- Al4 Co1 Sr1 [P6/mmm]: DFT-r2SCAN formation energy -0.3 eV per atom
- Hg3ZnSe4 [I-42m], (001) surface: r²SCAN+rVV10 ionization energy 5.5 eV
- Sr4AlTi3O12 [Im-3m], neutral O vacancy, O-rich: DFT-r2SCAN formation energy -0.3 eV
- Ba3 Pd2 [P6<sub>3</sub>/mmc]: DFT-r2SCAN magnetic moment 0.0 μB per atom
- SeS (selenium monosulfide) [P3<sub>2</sub>21]: DFT-r2SCAN formation energy 0.1 eV per atom
- Al1 Cu1 P4 [P2<sub>1</sub>/c]: DFT-r2SCAN volume 19 Å³ per atom
- O3 Te1 Zr2 [Pcca]: r²SCAN+rVV10 magnetic moment 0.0 μB per atom
- double perovskite Ba2YBiO6 [Fm-3m], (100) surface, against: water: r²SCAN+rVV10 (remark: from the mean of two faces 0.6 eV apart; the crystal distorts in a learned potential) semilocal ionisation energy 5.02 eV, semilocal electron affinity 2.12 eV
- YMoN3 [C2/c], Hf on Y's site: a hydrogen-like model (on r²SCAN's band mass) (remark: a hydrogen-like estimate) defect's deepest level by HSE06, from the nearer band edge 0.05 eV, Hf's donor level below the conduction-band bottom, by HSE06 0.05 eV
- O2 Sb5 Tl13 (001) [P-1]: DFT-r2SCAN (remark: on the second side of (001), nearest to O and Sb) energy of H2O's fragments side by side in r2SCAN -0.28 eV
- Al1 In1 K2 Se4 [I-42m]: r²SCAN+rVV10 mean surface energy of the equilibrium shape 0.41 J/m², share of the equilibrium shape on its main form of face 35 %, flatness of the equilibrium shape 1, elongation of the equilibrium shape 1.94, sphericity of the equilibrium shape 0.90, formation energy of a 5 nm particle -1.120 eV per atom
- Mn1 O6 Ta3 [P6<sub>3</sub>22]: DFT-r2SCAN formation energy -2.5 eV per atom
- NbPt [P4/nmm]: DFT-r2SCAN formation energy -0.6 eV per atom
- BaSrTi<sub>2</sub>O<sub>6</sub> (BST50) [R3m]: DFT-r2SCAN formation energy -3.4 eV per atom
- BiGeSbO6 [P312], (11-22) surface: DFT-r2SCAN surface energy 0.9 J/m²
- tetragonal strontium titanate [I4/mcm], substitutional Rb impurity at the Sr site: the study of a defect in HSE06 (with r²SCAN's lattice and size correction) defect's donor level by HSE06, below the conduction-band bottom 2.98 eV, defect's acceptor level by HSE06, above the valence-band top 0.41 eV, defect's deepest level by HSE06, from the nearer band edge 0.41 eV
- Au7 Ca4 Ni1 [Pm]: DFT-r2SCAN magnetic moment 0.0 μB per atom
- B1 Ga1 O4 Zn1 (210) [Pnma]: DFT-r2SCAN ionization energy 6.5 eV
- Ac2 K1 Sb1 Te2 (0001) [P-3m1]: r²SCAN+rVV10 (remark: may be polar) surface energy 0.7 J/m²
- Mn1 Ni7 O8 [Fm-3m]: r²SCANh density 6.69 g/cm³, energy above competing phases 7 meV/atom
- Ge1 Pr1 Ru1 [P4/nmm], face: (0 0 1): DFT-r2SCAN share of the equilibrium shape on {001} 49 %
- Hf1 N4 Y3 [Cmmm]: DFT-r2SCAN density 7.60 g/cm³, energy above competing phases 10 meV/atom, cohesive energy 6.70 eV/atom, states at Fermi level 0.14 per eV per atom
- Bi8 O48 Rh1 Sc6 Sr16 Tl1 [P-1]: r²SCANh computed band gap 1.9 eV
- O1 S1 W1 [R3m]: DFT-HSE06 computed band gap 1.8 eV